DFT results

1. fluorinated rutile SnO2(110), with 9.3 F per nm², ligand transfer F* + HCl → Cl* + HF, which hands Cl to a top Sn atom (originally bonded to 5 O and 1 F), 1.29 nm² cell: r2SCAN+rVV10 (remark: this method missed its lab check on barriers; sensitive to the slab's thickness) activation energy Ea, referenced to the adsorbed state 0.86 eV, transition state energy with respect to the separated reactants 0.53 eV, reverse activation barrier relative to the adsorbed products 1.16 eV, Ea,overall (largest rise from any state to a later one, incl. desorption) 0.86 eV
2. monoclinic HfO₂ (-111) slab, initially bare and then modified by exchanging O for 2 Br (0.8 per nm²), recoil ejection of HfBr from the surface, whole HfBr group kicked away from the surface along its normal, ligands shared with neighbours included, 6 Hf-O and 1 Br-Hf surface bonds, Hf 2.67 Å below the topmost atom, 1.31 nm² slab cell at 0 K: r2SCAN molecular dynamics (remark: not checked against measurements) kinetic energy left in the outward centre-of-mass motion of HfBrO₂ once free of the surface, estimated for a recoil of 30.61 eV 11.60 eV
3. 3C-SiC [F-43m], Cr on Si's site, 3C polytype, charge +1, spin 1/2, about D2d symmetry: HSE06 spin population summed over all C atoms -0.32 electrons, spin population summed over all Cr atoms 1.26 electrons, spin population summed over all Si atoms 0.05 electrons
4. aqueous conversion of [Mn(C3H2O4)(OH)(H2O)3]⁻ (trigonal bipyramidal, sextet, ligand bound by 1 carboxyl O) to [Mn(C3H2O4)(OH)(H2O)]⁻ (tetrahedral, sextet, ligand bound by 2 carboxyl O), balanced by liquid water; ligand, in any protonation state: malonate: ωB97M-V/SMD//B3LYP-D4 with no outer waters (remark: not checked against measurements) standard Gibbs energy change at 25 °C -13.5 kJ/mol